- (010) orthorhombic ordered Mg0.75Hg0.25O surface (Pmn21): the study of adsorption in HSE06 (starting from r²SCAN's structures) HSE06 adsorption energy of H -1.04 eV
- (102) tetragonal BiIn2As surface (I-42d): the study of adsorption in HSE06 (starting from r²SCAN's structures) (remark: at this coverage) HSE06 adsorption energy of H 0.59 eV
- (001) orthorhombic ScSbS3 surface (Pnma), slab: large: the study of adsorption in HSE06 (starting from r²SCAN+rVV10's structures) HSE06 adsorption energy of H 1.03 eV
- Rb2MoSe4 (Pnma), (001) surface: the study of adsorption in HSE06 (starting from r²SCAN+rVV10's structures) HSE06 adsorption energy of H 0.47 eV